HSE06 predicts that V_O with added F near the a-HfO2/a-InGa3Zn2O8 interface (z = 1.0 Å into amorphous HfO2, with z = 0 at interface 1) (remark: one site in one model; shallow levels aren't counted; includes a wider rearrangement of the stack) has a stable charge state q for any EF in the a-InGa3Zn2O8 gap of 1 e.